First-principles data

crystal, space group, system, functional, result
Al2Ga3BN6, P3m1, -, PBEsol, directional harmonic mean hole mass ⟨1/mh*⟩⁻¹ 1.064 m0; shear modulus (VRH average) 127.9 GPa; Hill Young's modulus EH 319.7 GPa; C11 417.7 GPa; C12 129.1 GPa; C13 93.55 GPa
In3Ga2P3As2, Cm, -, PBE, calculated bandgap 0.22 eV
ordered Sn₀.₅Ge₀.₅S₀.₇₅Te₀.₂₅, Pm, "two-dimensional crystal, 1 monolayer", rev-vdW-DF2, calculated direct band gap 0.892 eV
ordered PtGe₀.₅Si₀.₅, Pmc2₁, "neutral antisite silicon on the platinum sublattice (next to 2 Ge, 4 Pt and 4 Si), 32-atom supercell, referenced to the pure elements", LDA, defect formation enthalpy ΔHf 2.69 eV